Computed values

1. Nb(110) + 9.8 Br/nm² (adsorbed on the bare surface), 0.92 nm² cell: r2SCAN+rVV10 (remark: from a provisional projection) mean ICOHP of the intact Nb–Nb back bonds before modification, for surface Nb bonded to 3 Br of the added atoms -2.13 eV, final-state average ICOHP of the unbroken back bonds to Nb of surface Nb atoms having 3 added Br neighbors -1.81 eV
2. TiO2(110) (rutile, clean surface), surface Ti atom (bonded to 5 O, and to N of the adsorbate; 0.9 Å below the adsorbate-free surface's top heavy atom) beside reacted Hf(NMe2)4 (split into C6H18HfN3 (on O and Ti) and C2H6N (on Ti)), coverage 0.87 per nm²: r2SCAN on r2SCAN+rVV10 geometries (remark: other products may be lower) ground-state QTAIM charge of Ti 2.24 e
3. lone Ti adatom on the hydroxylated α-Al2O3(0001) surface at a bridging-OH density of 15.3 nm⁻², including any reaction with the surface: PBEsol (remark: the same calculation in r2SCAN+rVV10 missed its lab check; includes the adatoms' reaction with the surface's H; it reacts with the surface, and a lower structure may well be missing) single-atom adsorption strength relative to the gas-phase atom (higher = more strongly bound) 6.67 eV
4. α-quartz SiO2 in P3_221, No. 154, (Li(i) + Al(Si)) complex, charge -1, spin 1/2, about C1 symmetry, nucleus: Si with 4 O at 1.65 to 1.73 Å, with the most spin: DD-PBE0 on HSE06 geometries (remark: this charge is never the stable one; the isotropic part lacks core polarization) isotropic ²⁹Si hyperfine parameter A_iso -383 MHz, anisotropic part b of the silicon-29 hyperfine interaction (where A∥ = a + 2b) -24.2 MHz
5. single Au atom adsorbed on Rh(111) at a biaxial strain of −3%: transition-state theory on r2SCAN+rVV10 with PBEsol's prefactor (remark: not checked against measurements; the slab's magnetism may be an artefact) hopping rate per path in the easiest direction at 25 °C 1.1e+10 s⁻¹, hopping rate per path in the easiest direction at 100 °C 2.9e+10 s⁻¹
6. bare, unpassivated (100) TiN, surface Ti atom (bonded to 5 N, and to N of the adsorbate; 0.2 Å above the adsorbate-free surface's top heavy atom) beside the adsorbed product of the step Zr(NEtMe)4 → Zr(NEtMe)3* + NEtMe*, coverage 0.86 per nm²: RPBE ΔSCF on r2SCAN+rVV10 geometries (remark: its lab check passed, but had no case like this; the product may have lower forms) Ti 2p3/2 chemical shift referenced to the substrate's own Ti 2p3/2 line 0.43 eV
7. the reaction Si3H8* → SiH3SiH2* + SiH3* on Si-terminated NiSi2(111) precovered with 15.6 Ni per nm², 1.15 nm² cell: rev-vdW-DF2 (remark: the barrier may be far too high, as the path may not begin at the reactant's lowest pose; the saddle is mainly another motion than the bond's breaking) breaking Si–Si bond length in the transition state 2.38 Å, magnitude of the TS imaginary frequency with the slab atoms held fixed 87 cm-1, net charge on the adsorbate at the saddle point (Bader partitioning) 0.00 e, E_ZPE(TS) − E_ZPE(IS) -0.06 eV
8. orthorhombic Pca2₁ ZrO2 with Ce on 12.5% of cation sites, the dopants ordered in consecutive neighbouring cation planes perpendicular to the polar phase's a axis, stress-free, Zr28Ce4O64 cell: HSE06 (remark: not checked against measurements) Hill average of the bulk modulus, KH 201 GPa, polycrystalline shear modulus in the Hill approximation 100 GPa
9. outdiffusion of hydrogen at the Al3Ta(110) surface with Al termination, 1.4 H atoms/nm², from its most stable site 2.15 to 5 Å deep to that up to 2.15 Å deep: r2SCAN+rVV10 on rescaled rev-vdW-DF2 geometries (remark: not checked against measurements) overall activation energy (no ZPE) 0.37 eV
10. outward diffusion of N at the Cu(110) surface, 1.8 N atoms/nm², from its most stable site 2.15 to 4.3 Å deep to that up to 2.15 Å deep: r2SCAN+rVV10 + harmonic transition-state theory on rescaled rev-vdW-DF2 geometries and vibrations (remark: the same calculation in rev-vdW-DF2 missed its lab check; a whole plane shifted sideways, so it may depend on the slab's size) log10 of the rate coefficient in 1/s at 200 °C 5.3, log10 of the rate coefficient in 1/s at 300 °C 6.7, log10 of the rate coefficient in 1/s at 400 °C 7.7
11. amorphous indium gallium oxide with an atomic In:Ga ratio of 3:1, Ga atom (neighbours O at 1.86, 1.93, 1.94, 1.97 and 2.01 Å; nearest metal Ga at 3.13 Å), defect-free, quenched sample 5: LAK ΔSCF on r2SCAN geometries (remark: not checked against measurements; a learned potential made the glass) EB(Ga 2p) − ⟨EB(Ga 2p, defect-free film)⟩ -0.36 eV
12. sphalerite (ZnS), point defect Ba(Zn): r2SCAN no. of unpaired electrons for defect charge +2 0.0, no. of unpaired electrons for defect charge +1 1, no. of unpaired electrons for defect charge 0 0.0, local magnetic moment on the Ba atom in charge state +1, within its PAW sphere 0.03 μB
13. beta-Si3N4 in P6_3/m, No. 176, (H(i) + V(N)) complex, on the N site with 3 Si neighbours at a mean 1.74 Å, net spin 0 μB at charge 0 and 1 μB at charge -1, in a metastable form at charge 0: HSE06 (remark: one charge is never the lowest (negative U); such values missed their lab check) Franck–Condon energy EFC in final charge state 0, from the ground-state geometry of initial charge state -1 1.46 eV, Franck–Condon energy EFC in final charge state -1, from the ground-state geometry of initial charge state 0 1.41 eV
14. cubic Y2O3 in Ia-3, Fe on Y's site, charge -2, spin 3/2, on the Y site with 6 O at a mean 2.28 Å, about C1 symmetry, nucleus: O with 1 Fe at 2.14 Å and 3 Y at 2.22 to 2.28 Å, 2.14 Å from the atom with the most spin: DD-PBE0 on HSE06 geometries a_iso(¹⁷O) -3.46 MHz, ¹⁷O dipolar hyperfine coupling T (A∥ = a_iso + 2T) 1.04 MHz, nuclear quadrupole coupling constant of ¹⁷O -1.64 MHz, Voronoi spin population of the atom 0.012 electrons
15. gaseous POI2, name: diiodooxophosphorus: G0W0@ωB97X-D3(BJ)//ωB97X-D3(BJ) (remark: not checked against measurements) binding energy of occupied level 1, counted from the highest, with levels of like energy grouped 9.2 eV, binding energy of occupied level 2, counted from the highest, with levels of like energy grouped 10.1 eV, binding energy of occupied level 3, counted from the highest, with levels of like energy grouped 10.3 eV, binding energy of occupied level 4, counted from the highest, with levels of like energy grouped 10.5 eV, binding energy of occupied level 5, counted from the highest, with levels of like energy grouped 10.7 eV, binding energy of occupied level 6, counted from the highest, with levels of like energy grouped 10.9 eV
16. amorphous In-Zn oxide (In:Zn = 1:1), In atom (bonded to 5 O at 2.08 to 2.25 Å), defect-free, quenched sample 5: r2SCAN (remark: such values missed their lab check, which had only other elements; a learned potential made the glass) nuclear quadrupole interaction constant C_Q(¹¹⁵In) -247 MHz, electric field gradient asymmetry parameter 0.88